First-principles data

We ran LDA on r2SCAN geometries on the APB on (110) in cubic Ga1 Sb1 (F$\bar{4}$3m) (with 10×10²⁰ free holes per cm³) (remark: not checked against measurements) and found that its fault energy per unit area is 155 mJ/m². We ran r2SCAN on the ISF lying in the (111) plane of cubic Cu (Fm$\bar{3}$m) (under 3% compressive strain along the plane's normal, counting the work against that constant stress) (remark: not checked against measurements) and found that its fault energy per unit area is 61.7 mJ/m². When the (111) coherent twin boundary in cubic As1 B1 (F$\bar{4}$3m) (a rotation twin, under 3% compressive strain along the plane's normal, counting the work against that constant stress) is calculated with PBEsol on r2SCAN geometries (remark: not checked against measurements), the fault energy per unit area is 25.1 mJ/m². We ran r2SCAN on the antiphase boundary on (110) in BN (F-43m) (after sliding sideways from the ideal structure, under 3% tensile strain along the plane's normal, counting the work against that constant stress) (remark: not checked against measurements) and found that its fault energy per unit area is 5973 mJ/m².